Computed values

γ-InSe (R3m) with 6.25 % of the In atoms substituted by Sn, i.e. 1.1×10²¹ Sn per cm³, bulk layered crystal, periodic array of neutral dopants, site beside 3 Se and 1 In (in its layer's upper half, along z), at the undoped r2SCAN+rVV10 lattice, site symmetry 3m, no spin-orbit coupling; TASK on r2SCAN+rVV10 geometries (remark: not checked against measurements; another form is close in energy, and other methods may prefer it; its carriers are neither clearly free nor bound); total magnetization per dopant atom 0.54 μ_B; Sn magnetic moment 0.08 μ_B; moment carried by the atoms neighbouring tin 0.20 μ_B
clean NiAl(110), ordered monolayer of the thiol C12H10S (R-SH → RS* + ½ H2, R = biphenyl-4-yl), 4.33 molecules per nm², 2 per cell; rev-vdW-DF2 (remark: this kind of calculation missed its lab check); d_SAM (top uncoated-surface atom to top adsorbate atom, excl. H) 9.6 Å
hydroxylated wurtzite ZnO(0001) (5.6 bridging OH/nm²), surface O atom (bonded to H and Zn; accepting an H bond from O; 0.6 Å above the adsorbate-free surface's top heavy atom) beside the adsorbed product of the step O-H* + ZrCp(NMe2)3 → O-Zr(C5H5)(NMe2)2* + HNMe2, coverage 0.92 per nm²; PBEsol ΔSCF on r2SCAN+rVV10 geometries (remark: its lab check passed, but had no case like this; the slab has an unscreened polarization field; the slab's own field lowers the top's lines by roughly 0.2 eV against the substrate's; the product may have lower forms); O 1s binding energy (referenced to the vacuum level of the adsorbate-free surface, calibrated to one measured line) 533.87 eV; O 1s core-level shift with respect to the substrate line 0.34 eV
clean In0.5Ga0.5As(110), etch step CH3F(g) → CH3 (on 1 As) + F (on 1 Ga) (CH3F breaking its C-F bond), 1.46 nm² cell; HSE06-D3(BJ)//r2SCAN+rVV10 (remark: not checked against measurements; the alloy is an ordered stand-in); activation energy from the adsorbed state 0.82 eV; transition-state energy minus the sum of the isolated reactant energies 0.40 eV; backward barrier 1.87 eV
indium gallium oxide (amorphous, 1 In per 5 Ga), O atom (bonded to 1 In and 2 Ga at 1.83 to 2.12 Å), defect-free, quenched sample 6; HSE06 on r2SCAN geometries (remark: such values missed their lab check; a learned potential made the glass); electric quadrupole coupling constant C_Q of the O-17 nucleus 4.61 MHz
surface-hydroxylated m-ZrO2(001) (7.5 OH_br/nm²), surface Zr atom (bonded to 6 O, and to N of the adsorbate; 1.0 Å below the adsorbate-free surface's top heavy atom) beside the adsorbed product of the step O-H* + O-Hf(C5H5)(NMe2)2* → (O)2Hf(C5H5)(NMe2)* + HNMe2 (earlier: HfCp(NMe2)3 binds at O-H and loses NMe2 as HNMe2), coverage 0.93 per nm²; PBEsol ΔSCF on r2SCAN+rVV10 geometries (remark: its lab check passed, but had no case like this; its calibration, in a metal, may not carry over; the product may have lower forms; less sure for a transition metal in a compound); Zr 3d5/2 binding energy (referenced to the vacuum level of the adsorbate-free surface, calibrated to one measured line) 186.15 eV
CH3OH* fragmentation step giving CH3* + OH* on a Ti5Si3(0001) slab with an Si/Ti mixed termination; r2SCAN+rVV10//rev-vdW-DF2 (remark: not checked against measurements; run without spin, with rev-vdW-DF2's change with spin added; the program warned about an electronic state); surface reaction energy ΔE, each adsorbate in its own cell -3.39 eV
α-cristobalite SiO2(101) surface with 4.9 single silanol groups per nm², F atom (in a molecule with no bond to the surface; bonded to Br; accepting 2 H bonds from O; one of 2 alike) of intact adsorbed BrF3, coverage 0.61 per nm²; PBEsol ΔSCF on r2SCAN+rVV10 geometries (remark: its lab check passed, but had no case like this); F 1s binding energy (referenced to the vacuum level of the adsorbate-free surface, calibrated to one measured line) 690.78 eV